Simulation summary

Pb1 Sc2 Te4 (space group No. 10) / hybrid DFT (HSE06) / lattice thermal conductivity in HSE06 at 300 K in the best direction 1.62 W/(m K)
La2O2Te (space group P-3m1) / hybrid DFT (HSE06) / lattice thermal conductivity in HSE06 at 300 K in the best direction 8.50 W/(m K)